Computed values

amorphous Ca0.7Si0.3O1.11N0.12 on InP / DFT (r2SCAN) (remark: a learned potential made the glass; this method failed its lab check) / density of the dielectric: 2.820 g cm⁻³ / electronic dielectric constant of the gate insulator: 2.977
CsCr₃S₃ [P6₃/m] / r2SCAN + SOC / Cr orbital moment for magnetization along the c axis: -0.012 μB / local orbital moment on Cr for spin quantisation along the a axis: -0.010 μB
La₃AgO₆ [P2/m], Zr_La, Wyckoff 2n (0.39, 0.5, 0.23), μ_i set by the host's decomposition phases / r2SCAN with HSE06 band edges (remark: further charges may be stable) / charge-state +1 formation energy (E_F at the VB maximum): -0.30 eV
Cu(001) on SiO2(111) (α-cristobalite structure) / r2SCAN+rVV10 / interface spacing: 2.36 Å
Bi2Se3 on SnSe2 / r2SCAN+rVV10 with HSE06 band edges / barrier height for electrons going from SnSe₂ to Bi₂Se₃: -0.451 eV
Na₄LiOsO₆ [C2/m] / r2SCAN shifted to the HSE06 gap / α_direct at λ = 589 nm: 2.5 per μm
tetragonal tin monoxide, Y_Sn–F_O pair / hybrid DFT (HSE06) (remark: F_O–Y_Sn(+2) has rearranged away from the named sites; F_O–Y_Sn(0) has rearranged away from the named sites) / (2+/0) level's depth below the conduction band minimum: 0.34 eV
Mg₂IrAu [P4/mmm], Mössbauer signal from 197Au nuclei / DFT (r2SCAN) / Mössbauer quadrupole splitting of gold: 2.74 mm/s / gold electric field gradient (V_zz): 25.8 ×10²¹ V/m² / asymmetry parameter η of the Au EFG tensor: 0.00
La6NiIn2 [P-62m] / DFT (r2SCAN) / nickel electric field gradient (V_zz): 8.01 ×10²¹ V/m² / asymmetry parameter η of the Ni EFG tensor: 0.02 / Ni NQCC (absolute value): 31.4 MHz / position of the highest-frequency peak in the nickel NQR spectrum: 15.7 MHz / indium electric field gradient (V_zz): 14.6 ×10²¹ V/m² / asymmetry parameter η of the In EFG tensor: 0.05
Ba₄TiSb₄ [P4₂/nmc], Te_Sb / r2SCAN+rVV10 with HSE06 band edges (remark: further charges may be stable) / number of unpaired electrons in the -1 charge state: 2
glassy O-Zn-Sn (20 at.% Zn and 20 at.% Sn, balance O), Coᵢ, site-averaged / hybrid DFT (HSE06) (remark: this method failed its lab check; a learned potential made the glass) / (3+/2+) level relative to the valence band maximum: 0.96 eV / (3+/2+) level's depth below the conduction band minimum: 1.54 eV
double perovskite Sr₂MgUO₆, Va_Mg / hybrid DFT (HSE06) / (0/2-) level relative to the valence band maximum: 1.00 eV / (0/2-) level's depth below the conduction band minimum: 3.04 eV
Sr6ZnIn [I4/mmm] / DFT (r2SCAN) / orbital-resolved DOS at E_F for Sr 4d (eV⁻¹ per Sr atom): 0.45 / orbital-resolved DOS at E_F for Zn 3d (eV⁻¹ per Zn atom): 0.003 / orbital-resolved DOS at E_F for In 5s (eV⁻¹ per In atom): 0.058 / orbital-resolved DOS at E_F for In 5p (eV⁻¹ per In atom): 0.31
Rb₂Ce₂HfS₆ [C2/m] / r2SCAN+rVV10 / calculated band gap in the presence of spin-orbit coupling: 0.55 eV
Ba₂PtH₆ [Cmce], evaluated at temperature T = 300 K / DFT (r2SCAN) / a-axis κ_ph within one 100 nm crystallite: 1.7 W m-1 K-1
Zr in place of Ni at the interface of NiSi(101) on Si(111), 0.97×10¹⁴ per cm² / DFT (r2SCAN) (remark: another sort of site lies lower; an idealized interface; this method failed its lab check) / impurity segregation energy (interface minus bulk NiSi): -2.75 eV / change in electron barrier height upon doping: 0.06 eV